First-principles data

Calculations on orthorhombic Mo3Ti (space group Immm) with OFR2 yield a heat of formation of -0.1 eV per atom.